{"formula": "α-cristobalite SiO2(101) with 4.9 single silanols per nm²", "case": "band of the symmetric Ir-C stretch of CH bonded to two C and Ir (one mode per cell) at the reacting site after the step O-H* + Ir(MeCp)(chd) → O-Ir(chd)* + MeCpH (chd = 1,3-cyclohexadiene), 1.6 nm² cell", "xc": "DFT-PBEsol", "remark": "not checked against measurements; the product may have lower forms; rough, from few k-points", "IR band intensity per simulation cell (sum over both field directions parallel to the surface) [km/mol]": 9.7}